HSE06 hybrid DFT gives polar orthorhombic (Pca21) Hf0.5Zr0.5O2 with Y on 3.12% of the cation sites and F on 1.56% of the anion sites (stress-free, one quasi-random Zr16Hf15YO63F cell) (remark: not checked against measurements) a bulk modulus (Voigt–Reuss–Hill average) of 212 GPa and a Hill average of the shear modulus, μ_H of 111 GPa.
r2SCAN meta-GGA gives the tetragonal polymorph of Hf₀.₇₅Zr₀.₂₅O₂ (P42/nmc) with silicon replacing 3.12% of the host cations (fully relaxed Hf₂₃Zr₈SiO₆₄ supercell, one special quasi-random structure) (remark: not checked against measurements; the tetragonal cell is distorted, and is tetragonal only on average) a theoretical band gap E_g (counting any defect levels) of 4.65 eV.